Simulation summary

Au at the Σ13 (431)[-111] symmetric tilt grain boundary in bcc Mo, one solute atom per 1.01 nm²; GGA-PBEsol (remark: only its sign in r2SCAN was checked against measurements); Rice-Wang change in the work of separation per solute atom (negative if embrittling) (solute at its most stable site on either fracture surface) -1.34 eV
Ar at the Σ13 (320)[001] STGB in fcc Cu, A = 0.69 nm² per solute; RPBE (remark: only its sign in r2SCAN was checked against measurements); Rice-Wang change in the work of separation per solute atom (negative if embrittling) (solute at its most stable site on either fracture surface) -4.26 eV